Relaxed structures from a DFT study of the reaction Ni(dmap)* → Ni* + dmap* on Al/Ni-terminated NiAl(110) precovered with 5.3 Al(CH3) per nm²

They can include metastable forms and reference structures, such as a clean host or a free molecule. Learned potentials proposed many of the starting structures, and made any amorphous part.

A slab (Al37C5H15Ni32), relaxed in rev-vdW-DF2 with the first 32 atoms held:
89
Lattice="9.9787 0 0 -3.3262 9.408 0 0 0 25" pbc="T T F"
Ni 0 0 6
Al 2.495 0 6
Ni 4.989 0 6
Al 7.484 0 6
Al -0.832 2.352 6
Ni 1.663 2.352 6
Al 4.158 2.352 6
Ni 6.652 2.352 6
Ni -1.663 4.704 6
Al 0.832 4.704 6
Ni 3.326 4.704 6
Al 5.821 4.704 6
Al -2.495 7.056 6
Ni 0 7.056 6
Al 2.495 7.056 6
Ni 4.989 7.056 6
Al 0.832 1.176 8.037
Ni 3.326 1.176 8.037
Al 5.821 1.176 8.037
Ni 8.316 1.176 8.037
Ni 0 3.528 8.037
Al 2.495 3.528 8.037
Ni 4.989 3.528 8.037
Al 7.484 3.528 8.037
Al -0.832 5.88 8.037
Ni 1.663 5.88 8.037
Al 4.158 5.88 8.037
Ni 6.653 5.88 8.037
Ni -1.663 8.232 8.037
Al 0.832 8.232 8.037
Ni 3.326 8.232 8.037
Al 5.821 8.232 8.037
Al 7.474 0.005 10.019
Al 4.162 2.349 10.036
Ni 6.662 2.355 10.045
Al 5.817 4.705 10.044
Ni 4.991 7.063 10.048
Ni 9.967 0.014 10.063
Al -0.823 2.387 10.072
Ni 1.664 2.353 10.064
Ni -1.656 4.725 10.066
Al 0.837 4.693 10.124
Ni 3.308 4.699 10.085
Ni 0.005 7.039 10.066
Al 2.487 7.028 10.073
Al -2.484 7.088 10.068
Al -0.848 9.384 10.066
Ni 1.653 9.393 10.052
Ni 3.354 1.17 11.998
Ni 8.24 1.197 11.985
Ni 4.987 3.496 11.964
Ni 6.648 5.916 12.002
Ni 3.332 8.264 11.982
Al 0.823 1.175 12.071
Al 7.421 3.585 12.138
Al 4.241 5.849 12.132
Al -0.81 5.877 12.091
Al 0.833 8.218 12.092
Al 5.755 8.289 12.142
Al 5.799 1.169 12.196
Al 2.53 3.47 12.171
Ni -1.702 8.242 12.248
Ni -0.05 3.48 12.26
Ni 1.78 5.871 12.255
Al 2.596 0.161 13.984
Al 9.03 2.117 13.987
Al 7.399 6.891 13.998
Al 2.649 7.258 13.983
Al 0.784 4.744 14.079
C 2.702 0.402 15.936
C 8.818 1.733 15.904
C 7.203 6.693 15.945
C 3.001 7.561 15.895
H 8.589 0.666 16.046
H 3.724 8.383 16.009
C 0.703 4.774 16.055
H 3.206 1.35 16.181
H 6.808 5.695 16.195
H 7.979 2.312 16.325
H 6.495 7.442 16.338
H 1.7 0.413 16.394
H -0.282 4.453 16.422
H 3.425 6.662 16.37
H 2.092 7.839 16.45
H -0.054 8.994 16.407
H -0.26 1.973 16.487
H 1.457 4.088 16.476
H 0.907 5.776 16.459
H -1.82 6.828 16.473
